Computed values

| Crystal | System | Method | Distance between the central Si and the leaving N [Å] | Imaginary-mode frequency νi (magnitude) [cm^-1] |
|---|---|---|---|---|
| third transition state in the aqueous cleavage of the Si-N bond of SiF3-NH2 (a cluster model of silicon nitride) by water | 3 further explicit waters, in pure water, associative path; at this point: 2 H transfers | B3LYP-D4/C-PCM | 1.752 | 574 |